## MgZn<sub>2</sub>N<sub>2</sub> (P-3m1, trigonal)
AFQMC on cohesion (against r2SCAN) results
correction by AFQMC to the cohesive energy: -0.01 eV per atom

## RbPO<sub>3</sub> (Pbcm, orthorhombic)
r2SCAN meta-GGA results
net moment: 0.00 μB/atom